DFT results

PtWSe₄ (P3m1) by r²SCAN+rVV10 -> crystal density 8.83 g cm⁻³, E_compound − E_competing phases 90 meV per atom, atomisation energy per atom 4.66 eV/atom
ScGeNbO₆ (P-31m) by r2SCAN meta-GGA -> mean atomic volume 10.8 Å³ per atom
B2 TiBe (310) by r2SCAN meta-GGA -> work function Φ 3.87 eV
Sr4CaSi2 (P21/m) by r2SCAN meta-GGA (remark: the magnetic order is undecided) -> largest atomic magnetic moment 0.08 μ_B, saturation magnetisation μ_0M_s 0.01 T, abs(P(EF)) 18 %
NiSi2Sb (P-3) by r²SCAN+rVV10 -> mean atomic volume 18.6 Å³ per atom
Co₂B₆O₉ClF₂(NO₃) (R-3) by r²SCAN+U+rVV10 -> theoretical direct gap Eg^dir 2.41 eV
NaNbO3 (P63/mmc) by r2SCAN meta-GGA -> formation energy -2.54 eV/atom; vs expt.: NaNbO3 (Pbcm): formation enthalpy -1315.9 kJ/mol (298 K)
Fe3CoGe4 (R3) by r2SCAN meta-GGA -> largest atomic magnetic moment 2.11 μ_B, saturation magnetisation μ_0M_s 0.00 T, abs(P(EF)) 0.00 %, E(lowest non-FM order) − E(FM) -6 meV per magnetic atom